First-principles data

Hf2PbSrO6 in #31, temperature: 300 / HSE06 hybrid DFT / HSE06 lattice thermal conductivity along the most conductive direction at 300 K: 1.72 W m⁻¹ K⁻¹ / mean phonon thermal conductivity κ_ph at 300 K for isotopically pure material (Boltzmann transport, HSE06): 1.59 W m⁻¹ K⁻¹ / relative contribution of four-phonon processes to the scattering of heat-carrying modes at 300 K, from the Boltzmann transport equation with HSE06: 20.9 % / phonon mean free path at which the normalized cumulative κ_L reaches 0.5 (BTE with HSE06, T = 300 K): 2.1 nm / lattice thermal conductivity κ_a at 300 K (Boltzmann transport, HSE06 hybrid functional): 1.42 W m⁻¹ K⁻¹ / phononic thermal conductivity κ_ph parallel to the crystallographic b axis at 300 K from the BTE at the HSE06 level: 1.61 W m⁻¹ K⁻¹
Ba2LaGaO5 in P21/c, temperature: 300 / HSE06 hybrid DFT / HSE06 lattice thermal conductivity along the most conductive direction at 300 K: 1.30 W m⁻¹ K⁻¹ / mean phonon thermal conductivity κ_ph at 300 K for isotopically pure material (Boltzmann transport, HSE06): 1.26 W m⁻¹ K⁻¹ / relative contribution of four-phonon processes to the scattering of heat-carrying modes at 300 K, from the Boltzmann transport equation with HSE06: 13.5 % / phonon mean free path at which the normalized cumulative κ_L reaches 0.5 (BTE with HSE06, T = 300 K): 9.8 nm / lattice thermal conductivity κ_a at 300 K (Boltzmann transport, HSE06 hybrid functional): 1.18 W m⁻¹ K⁻¹ / phononic thermal conductivity κ_ph parallel to the crystallographic b axis at 300 K from the BTE at the HSE06 level: 1.29 W m⁻¹ K⁻¹